DFT results

Formula & Space group & Case & Functional & Remark & Result \\
\hline
elementary step SiCl2I2* → SiClI2* + Cl* on the Ru/Si-terminated (110) surface of RuSi in the CsCl structure type & - & - & rev-vdW-DF2 & not checked against measurements & surface reaction energy ΔE, each adsorbate in its own cell -1.24 eV \\
dissociation of adsorbed SiN into adsorbed N and Si on the Ni/Si-terminated NiSi(111) surface & - & - & RPBE//rev-vdW-DF2 & not checked against measurements & surface reaction energy ΔE, each adsorbate in its own cell -0.43 eV \\
an O vacancy near the interface of amorphous HfO2 on monolayer WSe2 & - & 5.0 Å into the amorphous HfO2 from interface 2, at a site bonded to 3 Hf, Fermi level at the VBM of monolayer WSe2, against O2 molecules & r²SCAN+rVV10 & one site in one model; not checked against measurements & E_form(q = +1) 5.30 eV; E_form(q = 0) 6.78 eV \\
(Mg, Sb) co-doped rutile TiO2 with 1 Mg and 2 Sb on Ti sites in 8 formula units & - & lowest-energy configuration found, zero stress, space group Imm2 & r²SCAN+rVV10 & not checked against measurements & effective co-ordination number of antimony 6; maximum Sb displacement from the ideal position 0.01 Å; ⟨Mg–X⟩ bond length 2.049 Å; smallest nearest-neighbor distance around Mg 2.041 Å; effective co-ordination number of magnesium 6; maximum Mg displacement from the ideal position 0.01 Å \\
bixbyite indium oxide & Ia-3, No. 206 & pair made of a Ti-on-In substitution and a native O interstitial, charge-state-specific ground-state geometry & r2SCAN meta-GGA & not checked against measurements & ΔV_rel (q = +1, E_F = E_V) -0.3 Å3; relaxation volume at charge +1, Fermi level at the bottom of the conduction band 5.1 Å3; min. slope of formation energy vs. (001) biaxial tensile strain across orientational variants of the defect, q = +1, E_F = VBM -20 meV/%; biaxial strain coefficient of the defect formation energy ((001) plane, tensile positive), highest value over all orientations, charge state +1, Fermi energy at the valence-band edge 33 meV/%; minimum ∂E_form/∂ε over orientations, uniaxial tension along [110] with lateral relaxation, charge state +1, Fermi level at E_v -23 meV/%; strain coefficient of the formation energy (tension positive) for uniaxial loading along [110] with free lateral relaxation, most positive over orientations, charge +1, Fermi level at E_V 20 meV/% \\
gas-phase reaction B(NCO)3 → B(NCO)2 + NCO & - & - & ωB97M(2)//PBE0-D3(BJ) & not checked against measurements & enthalpy of bond dissociation at 298 K 557.1 kJ mol⁻¹ \\
clean ruthenium (0001) surface & - & H2 adsorbed on a full inhibitor layer of acetic acid (bound by AcOH → C2H3O2* + ½ H2; 7.6 per nm²), 10 Pa gas pressure, 1.57 nm² cell & transition-state theory on optB88-vdW//r²SCAN+rVV10 & r2SCAN+rVV10 missed its lab check on layers' densities and losses; includes a rearrangement of the surface & base-10 logarithm of the equilibrium fractional coverage of the intact adsorbate at 250 °C, without reactions -12.0 \\
gaseous BH2Me & - & name: methylborane & ωB97X-D3(BJ) & - & B–H distance (center to ligand) 1.199 Å; B–C distance 1.558 Å; C-B-H bond angle 121 °; H–B–H interatomic angle 118 ° \\
4H-SiC(0001), with one H on each top Si atom & - & etch step (*C)3SiH + H2O(g) → (*C)2SiH(OH) + *CH (H2O breaking the Si-C back bond), 0.98 nm² cell & r²SCAN+rVV10 & on the hexagonally stacked one of this polytype's two terraces; charges from the smooth valence density & transition-state Bader charge q of the reacting carbon atom -2.58 e; transition-state Bader charge q of the reacting silicon atom 2.79 e; transition-state Bader charge q of the reacting oxygen atom -1.40 e; transition-state Bader charge q of the reacting hydrogen atom 0.52 e \\
AlTi2C & P63/mmc, No. 194 & Ag-on-C substitution & RPBE on r²SCAN geometries & not checked against measurements & heat of solution of silver (references: bulk Ag, diamond-phase carbon) 4.28 eV \\
gas-phase reaction MnCp(CO)2(SMe2) → MnCp(CO)(SMe2) + CO & - & - & a collision-limit estimate on ωB97M-V//PBE0-D3(BJ) & not checked against measurements; unsure, as CCSD(T) disagrees & log10 k_∞ (s⁻¹), upper bound, 200 °C 3.1; log10 k_∞ (s⁻¹), upper bound, 300 °C 6.0; log10 k_∞ (s⁻¹), upper bound, 400 °C 8.0 \\
a-Si3N4 with 4.3 NH2/nm² and 4.3 NH/nm² & - & (ethylcyclopentadienyl)(pyrrolyl)ruthenium adsorbed on a full inhibitor layer of acetylacetone (enol) (bound by Hacac + NH2* → C5H7O2* + NH3; 3.4 per nm²), less one molecule per cell,, lateral cell area: 1.16 nm² & ωB97M-V//r²SCAN+rVV10 & not checked against measurements; one patch of a glass that a learned potential made; the slab has a lower form & E_ads of the molecule (negative = bound) -1.01 eV \\
isolated system of one neutral sodium atom and one neutral iodine atom & - & head-on approach along the lowest potential curve found, at the stated c.m. energy & scalar-relativistic LDA & not checked against measurements & internuclear separation at closest approach for E = 1000 eV 0.519 Å; internuclear separation at closest approach for E = 3000 eV 0.3473 Å \\
Al(C2H5)3(ads) on (Al,Ni)-terminated NiAl(110) with C2H5(ads) already present at 5.3 nm⁻² & - & simulation cell of 0.94 nm² in the surface plane & rev-vdW-DF2 & the layer rearranges into a lower form than its reference; an adsorbed state may be short-lived & adsorbate net charge from Bader charge analysis 0.00 e; work function shift upon adsorption 0.22 eV; largest harmonic frequency of the adsorbed species 2980 cm^-1 \\
bimolecular gas-phase insertion step SiCl2 + SiHCl3 → SiHCl2SiCl3 & - & - & ωB97M-V//ωB97X-D3(BJ) & - & Eckart tunneling coefficient of the highest-lying transition state at 100 °C 1; Eckart tunneling coefficient of the highest-lying transition state at 200 °C 1; Eckart tunneling coefficient of the highest-lying transition state at 300 °C 1; Eckart tunneling coefficient of the highest-lying transition state at 400 °C 1 \\
amorphous In-Ga-Zn oxide (In:Ga:Zn = 4:2:3) & - & In atom (with a share of the trapped electrons; neighbours O at 2.12, 2.24, 2.30, 2.47 and 2.52 Å; nearest metal In at 3.07 Å; 2.64 Å from the defect) at interstitial H (charge -1; as a hydroxyl; nearest metals In at 2.3 Å, Zn at 2.5 Å, In at 2.6 Å, Zn at 2.8 Å and In at 2.9 Å) & HSE06 on r²SCAN geometries & such values missed their lab check, which had only other elements; a learned potential made the glass; metals trap two of the electrons, and in HSE06 such forms are almost never as stable as charge +1; includes a lasting rearrangement of the glass & QCC C_Q for In-115 -272 MHz; quadrupolar asymmetry 0.20 \\